Calculated properties

formula, symmetry, method, result
Cs5NpSe6, C2/m, r²SCAN+rVV10, "sizes of spin moments (with spin-orbit coupling, Np) 1.92 μB; sizes of spin moments (with spin-orbit coupling, Se) 0.21 μB"
Mn3ZnO6, P2_1/c, DFT-HSE06, sizes of the largest moments within atomic spheres (Mn) 3.34 μB
B8O, Cm, DFT-r2SCAN, distance to the next valence band 0.65 eV
USrRbO4, I4mm, DFT-HSE06, computed least direct gap 3.72 eV
Ni5Na3O10, P-1, r²SCAN+U, electron density of states mass 3.7 m_e; effective density of conduction states at 300 K 1.8e+20 per cm³; distance to the next conduction band of its spin 0.04 eV; hole mass 28 m_e; hole density of states mass 17 m_e; effective density of valence states at 300 K 1.7e+21 per cm³
TiNiZn2, I4/mmm, DFT-r2SCAN, interband ε2 (3 eV) 16; interband ε2 (5 eV) 9.5
Sb4S3, R-3m, r²SCAN+rVV10, mean Bader charge (Sb) 0.63 e; mean Bader charge (S) -0.84 e
CaZn3Sn4O12, Im-3, DFT-r2SCAN, "electrons per atom (filled shells, O 2p) 5.2; band centre from the valence band top (filled shells, O 2p) -2.43 eV"